F-loss channel forming CF3CHCF3⁻ in DEA to gaseous CF3CHFCF3, parent molecule: 1,1,1,2,3,3,3-heptafluoropropane by CCSD(T)//ωB97X-D3(BJ) (remark: not checked against measurements) => thermochemical reaction threshold ΔE(0 K) 2.08 eV
CoSi2 [Fm-3m], cleavage through a sheet of Mn on Co sites in the (111) plane, fluorite-type structure, 2.05 Mn per nm² or 1 per 4 primitive cells of the plane, neutral cell, cut between atomic planes 1.53 Å apart, with Si outermost on both sides by r²SCAN (remark: not checked against measurements) => change in relaxed work of separation per Mn atom (bulk-to-surface segregation energy, negative if embrittling) -0.39 eV, relative change in relaxed W_sep vs. the pure crystal -3.8 %, relaxed work of separation W_sep (both surfaces combined) 3.23 J/m^2
Nb [Im-3m], dissolved K by optB86b-vdW on r2SCAN geometries (remark: the same calculation in r2SCAN missed its lab check on differences between solutes) => equilibrium activation energy for diffusion by the vacancy mechanism, relative to its most stable site 2.70 eV
OH-terminated α-cristobalite SiO2(101) with 4.9 single Si-OH groups per nm², band of the O-H stretch of OH bonded to Si (2 modes per cell) at the reacting site after the step Hf-O-H* + HfCl4 → Hf-O-HfCl3* + HCl (earlier: HfCl4 binds at O-H and loses Cl as HCl, then H2O replaces the grafted group's Cl with OH, releasing HCl (three times)), slab model with a cell area of 1.6 nm² by PBEsol (remark: not checked against measurements; the product may have lower forms; rough, from few k-points) => IR intensity per cell summed over both in-plane directions 590 km/mol
O vacancy with added H near the amorphous Al2O3/amorphous InGaZnO4 interface, 1.2 Å deep in a-Al2O3, measured from interface 1 by HSE06 (remark: one site in one model; the defect moves or rebonds away from this site; a lower structure may be missing; the passivant doesn't stay bonded at the defect; includes a wider rearrangement of the stack; its depth differs with its charge; not checked against measurements) => binding energy with respect to atomic H (positive = exothermic binding), q = +2 → +2 1.10 eV, E_b(H) at E_F = E_C of a-InGaZnO4 (vs. free H atom, E_b > 0 means bound) 2.73 eV
a 5-atom Nb cluster on Ir(111), lowest form found, unreacted with the surface by r2SCAN+rVV10 (remark: this method missed its lab check) => binding energy per atom relative to isolated adatoms (positive = bound) -0.34 eV, E_(N−1) + E_1 − E_N (adsorbed clusters and isolated adatom) -0.28 eV, energy per atom relative to the bulk metal 0.02 eV, average energy per atom needed to remove all atoms of the cluster from the surface to vacuum as free atoms 6.74 eV, ΔE of fission into supported clusters of size 3 and 2 -0.12 eV
baddeleyite (O2Zr), defect pair of Ge replacing Zr and Ga replacing Zr, charge 0, spin 1/2, about C1 symmetry, nucleus: Zr with 7 O at 2.09 to 2.25 Å, 3.36 Å from the atom with the most spin by DD-PBE0 on HSE06 geometries (remark: a lower, rearranged state exists) => ⁹¹Zr nuclear quadrupole coupling constant (NQCC) -24.1 MHz, ∫(ρ↑ − ρ↓) dV over the atom's Voronoi cell -0.004 electrons
surface reaction MoO2Cl2_ad → MoOCl2_ad + O_ad on Si-terminated Mo3Si(110) in the presence of 5.9 coadsorbed I per nm², periodic surface cell of 1.35 square nanometres by harmonic transition-state theory on optB88-vdW//rev-vdW-DF2 (remark: the same calculation in rev-vdW-DF2 missed its lab check on clean surfaces' barriers; the barrier may be far too high, as the path may not begin at the reactant's lowest pose; the saddle has no imaginary mode on a rigid slab; the layer rearranges into a higher form than its reference, and a lower one may exist; may be too fast, as any rise to the separated fragments isn't counted) => 200 °C forward rate constant, log10(k/s⁻¹) 4.5, 300 °C forward rate constant, log10(k/s⁻¹) 5.8, 400 °C forward rate constant, log10(k/s⁻¹) 6.8, log10 of the reactive uptake coefficient at 300 °C, excluding site blocking by the layer -6.8
one Br atom on free-standing graphene with a divacancy whose 4 rim atoms each carry one H by r2SCAN+rVV10 (remark: r2SCAN+rVV10 missed the one such barrier measured) => energy at the translocation transition state referenced to the gas-phase atom 3.47 eV, transition-state energy for passing through the sheet, relative to ½ Br2 4.62 eV, energy at the highest point of the path through the sheet, relative to an adatom on the pristine sheet 4.21 eV
AlN, defect pair of S replacing N and O replacing N, charge-state-specific ground-state geometry by r²SCAN (remark: not checked against measurements) => lowest principal elastic dipole moment at charge 0 (positive sign: defect expands the lattice) 16.7 eV, intermediate eigenvalue of the elastic dipole tensor in charge state 0 (positive for lattice expansion) 19.2 eV, P_1 in the 0 charge state (elastic dipole principal values ordered P_1 ≥ P_2 ≥ P_3, positive for dilatation of the crystal) 30.6 eV
a-In–Ga–Zn–O with cation ratio In:Ga:Zn = 4:2:3, O atom (of a hydroxyl; neighbours Zn at 1.99 Å (which has 4 O), In at 2.24 Å (4 O), In at 2.44 Å (6 O); H at 0.973 Å; 0.97 Å from the defect) at interstitial H (charge -1; as a hydroxyl; nearest metals Zn at 2.4 Å, In at 2.7 Å, In at 2.8 Å, In at 2.8 Å and Ga at 3.4 Å) by r2SCAN ΔSCF (remark: a learned potential made the glass; it may ionize in a larger cell; metals trap two of the electrons, and in HSE06 such forms are almost never as stable as charge +1; includes a lasting rearrangement of the glass; without the cell's charged background, about 0.2 eV higher per unit of positive charge) => O 1s core-level binding energy shift relative to the O average in the defect-free film 2.08 eV
sellaite (F2Mg), vanadium replacing Mg by DD-RSH-CAM (remark: less sure for a partly filled d or f shell; the carriers may be the host's own; a charge may not be stable; the host's gap may be too wide; this method missed its lab check) => transition level ε(3+/2+) measured from the VBM 1.18 eV, transition level ε(3+/2+) measured down from the CBM 13.04 eV
As dangling bond (backed by one Al, one Ga and one In) near the interface of Al2O3 on As-terminated In0.5Ga0.5As(001), 1.1 Å into the In0.5Ga0.5As from interface 1, the upper As-terminated (001) face of In0.5Ga0.5As against Al2O3, total charge 0, reaction: As-H + H2O → As-OH + H2 by HSE06 (remark: one path at one site in one model; an end point may not be fully relaxed; may include a change elsewhere in the stack; more than one step, with one saddle converged; not checked against measurements) => activation energy of the forward reaction 1.74 eV
In on Al's site near the interface of amorphous Al2O3 on amorphous InGaZn4O7, 1.7 Å into the amorphous Al2O3 from interface 2, at a site bonded to 5 O, Fermi level at the VBM of amorphous InGaZn4O7, against tetragonal In and fcc Al by r²SCAN (remark: one site in one model; not checked against measurements) => ΔH_f (q = 0) 3.98 eV
W [Pm-3n], Rh diffusion via vacancies, on the W sublattice, in a pair with one W vacancy by r²SCAN (remark: not checked against measurements) => barrier to long-range 3D migration 3.39 eV, E_saddle,max (solute hops) − E_min (solute–vacancy pair) 3.02 eV, solute–vacancy binding energy (positive = attractive) 0.30 eV
rhombohedral AlLaO3 [R-3c], Fe replacing Al, net spin moment: 5 μB for charge 0, 4 μB for charge -1 by HISS (remark: such values missed their lab check) => vertical transition energy for radiative electron capture, initial charge state 0 1.07 eV, vertical absorption energy for exciting an electron from the defect at charge -1 to the conduction band 3.25 eV, E_em^vert (h⁺ capture, initial q = -1) 2.90 eV, vertical photoionization energy for hole emission from charge state 0 5.09 eV